DFT results

At the DFT (r2SCAN) level, KTeOF3 (space group P42/n) shows a 16 component of the elastic stiffness tensor in Voigt notation of -0.6 GPa.

At the DFT (r2SCAN) level, AgZnIn (space group No. 129) shows an absorption cross section per unit volume of a small sphere in water from 400 to 700 nm of 6.7 μm²/μm³ and an absorption cross section per unit volume of a small sphere in water from 700 to 1350 nm of 2.2 μm²/μm³.

At the hybrid DFT (HSE06) level, C22H28N2NiO10 (space group P-1) shows a calculated E_g of 3.43 eV.

According to DFT (r2SCAN), Y₃BiO₇ (space group No. 63) has a bandgap pressure coefficient α_P of 24.6 meV/GPa, a calculated volumetric deformation potential of the energy gap of -3.87 eV, a calculated direct band gap deformation potential ∂E_g,dir/∂ln V of -4.06 eV and a hydrostatic bulk modulus of 157 GPa.

According to DFT (r2SCAN), Zr2RhIrAs2 (space group Pm) has a volume of 18.9 A^3/atom.

According to DFT (r2SCAN), Ba₆CmO₈ (space group No. 225) has a ⟨q_Bader⟩(Ba) of 1.51 e, a ⟨q_Bader⟩(Cm) of 2.19 e and a ⟨q_Bader⟩(O) of -1.41 e.

At the DFT (r2SCAN) level, HfRuIrGa (space group No. 216) shows a nearest-neighbour Hf–Ir distance of 2.71 angstrom, a nearest-neighbour Hf–Ru distance of 2.71 angstrom and a nearest-neighbour Ru–Ga distance of 2.71 angstrom.

At the DFT (r2SCAN) level, CaCrNiP₂ (space group No. 119) shows a mean Bader atomic volume of calcium of 13.6 Å3, a mean Bader atomic volume of chromium of 10.8 Å3, a mean Bader atomic volume of nickel of 12.7 Å3 and a mean Bader atomic volume of phosphorus of 22.3 Å3.

At the DFT (r2SCAN) level, La₃Au₃Si₂ (space group No. 63) shows an ε_2^inter(3 eV) of 9.1 and an ε_2^inter(5 eV) of 9.3.

According to r2SCAN+rVV10, Rb₃La₃US₈ (space group No. 166) has a magnitude of e²qQ/h at the La site of 41.8 MHz and a highest La NQR frequency of 8.90 MHz.

According to r2SCAN+rVV10, C₁₀H₁₈N₈NiO₂ (space group No. 2) has a magnitude of e²qQ/h at the O site of 13.1 MHz and a highest O NQR frequency of 3.66 MHz.

At the r2SCAN+rVV10 level, ordered Cs₀.₅Rb₀.₅InI₄ (space group No. 148) shows a number of 5p electrons per indium atom in filled states of 1.6, a number of 5p electrons per iodine atom in filled states of 5.3 and an occupied I 5p band center relative to the valence band maximum of -1.06 eV.

According to r2SCAN+rVV10, Rb₂LiNpS₄ (space group No. 10) has a mean Bader atomic volume of rubidium of 26.8 Å3, a mean Bader atomic volume of lithium of 4.0 Å3, a mean Bader atomic volume of neptunium of 18.5 Å3 and a mean Bader atomic volume of sulfur of 32.4 Å3.

According to DFT (r2SCAN), LaY₇O₁₂ (space group No. 15) has a V_zz(La) of 26.7 ×10²¹ V/m², an electric field gradient asymmetry η at the lanthanum nucleus of 0.10, a magnitude of e²qQ/h at the La site of 133 MHz and a highest La NQR frequency of 28.5 MHz.

At the r2SCAN shifted to the HSE06 gap level, PdAuF6 (space group P-1) shows a n (λ = 589 nm, E at 24° to b) of 2.33, a refractive index (589 nm, 52° from c) of 2.70 and a refractive index (589 nm, 40° from c) of 3.57.

At the DFT (r2SCAN) level, x-calcium orthosilicate shows a bulk modulus B of 78 GPa.